Simulation summary

Q: What does optB88-vdW//rev-vdW-DF2 give for RuCl₂(CO)₃ on Zn/Ru(0001) at an Zn precoverage of 15.7 atoms/nm² (A = 1.02 nm²) (remark: the same calculation in rev-vdW-DF2 missed its lab check on clean surfaces; it may split as it lands; an adsorbed state may be short-lived)?
A: The weakening of adsorption relative to the clean surface (positive if weaker) is 2.44 eV.